Calculated properties

tetragonal HfPd5As (P4/mmm); r2SCAN; lightness in the CIE L*a*b* color space: 81; colour parameter a*: -1; b* coordinate in CIELAB colour space: 5; CIELAB chroma C*: 5
trigonal Ba3ScTa2O9 (P-3m1); r2SCAN; lightness in the CIE L*a*b* color space: 29; colour parameter a*: 0.00; b* coordinate in CIELAB colour space: -12; CIELAB chroma C*: 12
orthorhombic Ba3Ag4Bi4 (Immm); r²SCAN+rVV10; lightness in the CIE L*a*b* color space: 76; colour parameter a*: -2; b* coordinate in CIELAB colour space: -1; CIELAB chroma C*: 2
orthorhombic LaCoGa4 (Cmcm); r2SCAN; lightness in the CIE L*a*b* color space: 82; colour parameter a*: 0.00; b* coordinate in CIELAB colour space: 3; CIELAB chroma C*: 3
tetragonal ordered CoPtGe0.5Si0.5 (P4mm); r2SCAN; lightness in the CIE L*a*b* color space: 77; colour parameter a*: -3; b* coordinate in CIELAB colour space: 3; CIELAB chroma C*: 4
orthorhombic Sc4PdAu3 (Pmmm); r2SCAN; lightness in the CIE L*a*b* color space: 65; colour parameter a*: 17; b* coordinate in CIELAB colour space: 15; CIELAB chroma C*: 23
tetragonal Pd5CdAl4 (P4/mmm); r2SCAN; lightness in the CIE L*a*b* color space: 82; colour parameter a*: 6; b* coordinate in CIELAB colour space: 41; CIELAB chroma C*: 41
tetragonal Zn5Ga2 (I4/mmm); r2SCAN; lightness in the CIE L*a*b* color space: 95; colour parameter a*: 0.00; b* coordinate in CIELAB colour space: 0.00; CIELAB chroma C*: 0.00
tetragonal Sr5GeSi2 (I4/mcm); r2SCAN; lightness in the CIE L*a*b* color space: 73; colour parameter a*: -2; b* coordinate in CIELAB colour space: -3; CIELAB chroma C*: 4
Mn3Pd4Sn (I4/mmm); r2SCAN; lightness in the CIE L*a*b* color space: 79; colour parameter a*: -1; b* coordinate in CIELAB colour space: 1; CIELAB chroma C*: 1
rhombohedral Ba5La3Se8 (R-3m); r²SCAN+rVV10; lightness in the CIE L*a*b* color space: 33; colour parameter a*: 2; b* coordinate in CIELAB colour space: -18; CIELAB chroma C*: 18
TaCuGa (Amm2); r2SCAN; lightness in the CIE L*a*b* color space: 77; colour parameter a*: 3; b* coordinate in CIELAB colour space: 4; CIELAB chroma C*: 5
tetragonal BaPd4Zn8 (I4/mmm); r2SCAN; lightness in the CIE L*a*b* color space: 85; colour parameter a*: -3; b* coordinate in CIELAB colour space: 13; CIELAB chroma C*: 13
ScRh3Si2 (Imma); r2SCAN; lightness in the CIE L*a*b* color space: 77; colour parameter a*: 2; b* coordinate in CIELAB colour space: 6; CIELAB chroma C*: 7
rhombohedral LaAgAu4Ga2 (R-3m); r2SCAN; lightness in the CIE L*a*b* color space: 84; colour parameter a*: 2; b* coordinate in CIELAB colour space: 5; CIELAB chroma C*: 5
cubic Y4NiAl12 (Im-3m); r2SCAN; lightness in the CIE L*a*b* color space: 80; colour parameter a*: 0.00; b* coordinate in CIELAB colour space: -1; CIELAB chroma C*: 1
Zr4RuN2 (Cmcm); r2SCAN; lightness in the CIE L*a*b* color space: 76; colour parameter a*: 1; b* coordinate in CIELAB colour space: 5; CIELAB chroma C*: 5
orthorhombic La4IrSe3 (Cmmm); r²SCAN+rVV10; lightness in the CIE L*a*b* color space: 56; colour parameter a*: 2; b* coordinate in CIELAB colour space: -14; CIELAB chroma C*: 14
Ba3Ag2Au (Cmmm); r2SCAN; lightness in the CIE L*a*b* color space: 65; colour parameter a*: -3; b* coordinate in CIELAB colour space: -16; CIELAB chroma C*: 16
TbCoSi3 (I4mm); r2SCAN; lightness in the CIE L*a*b* color space: 80; colour parameter a*: 1; b* coordinate in CIELAB colour space: 1; CIELAB chroma C*: 1
tetragonal Ca2Pd4BiSb3 (P-4m2); r2SCAN; lightness in the CIE L*a*b* color space: 74; colour parameter a*: 14; b* coordinate in CIELAB colour space: 20; CIELAB chroma C*: 24
tetragonal CaIr4Ge6 (I-42m); r2SCAN; lightness in the CIE L*a*b* color space: 72; colour parameter a*: -1; b* coordinate in CIELAB colour space: -4; CIELAB chroma C*: 4
La2Pd6As (R-3m); r2SCAN; lightness in the CIE L*a*b* color space: 75; colour parameter a*: -3; b* coordinate in CIELAB colour space: 3; CIELAB chroma C*: 5
tetragonal Ta5Tc4Os (P4/mmm); r2SCAN; lightness in the CIE L*a*b* color space: 82; colour parameter a*: -2; b* coordinate in CIELAB colour space: 2; CIELAB chroma C*: 3